crystal & functional & length of the Ti–C bond in the adsorbed state [Å] & length of the Ti–Cl bond in the adsorbed state [Å] \\
\hline
Ti(N(CH3)2)2Cl adsorbed on N/Ti-terminated TiN(100) & rev-vdW-DF2 & 2.55 & 2.35 \\